Simulation summary

r2SCAN+rVV10 run on MoCl5 on Si(111) whose top Si atoms each carry one CH3, associative (non-dissociative) adsorption at 0.87 nm⁻² (remark: not checked against measurements; the gap nearly closes, so it's sensitive to the cell and method) finished: adsorbate binding energy Eb (more negative = stronger binding) = -0.87 eV